Sr$_{2}$MoWO$_{6}$ (P-1) was studied in PBEsol+DMFT, where its largest lasting moment of a d shell in the paramagnet equals 1.111 μB, its largest instantaneous moment of a d shell equals 1.979 μB and its mass enhancement of the quasiparticles equals 2.197.
Within HSE06, MgRh$_{3}$B (P6$_{3}$/mmc) (remark: doubtful: it includes the strain energy of another functional's geometry) is found to have an energy of formation of -0.5 eV per atom.
TiAuAl (Immm) was studied in rSCAN, where its computed band gap equals 0.0 eV.
BaAlGaB$_{2}$O$_{7}$ (R3) (+2.4% [11-20] uniaxial strain) was studied in r2SCAN, where its lattice constant c equals 24.62 Å, its density equals 3.339 g/cm³, its mean distance to the nearest neighbour equals 1.566 Å, its shortest distance from Ga to its first shell of neighbours equals 1.749 Å, its longest distance from Ga to its first shell of neighbours equals 1.875 Å and its mean transverse strain equals -1.181 %.
Within r2SCAN, CuAuZnPbSe$_{4}$ (I-4) is found to have a volume of 25 Å³ per atom.
Within PBEsol, B$_{2}$AsSb (P-4m2) ([100]–[001] shear strain: +1.5%) is found to have a computed band gap of 0.7 eV.
Within r2SCAN, Na$_{2}$LiInBr$_{6}$ (R3) is found to have a mean electron mass of 0.74 electron masses.
CaLa2GeO (P4/mmm) was studied in vdW-DF3-opt2, where its density of states within about 0.2 eV of the Fermi level equals 0.815 states/eV per atom.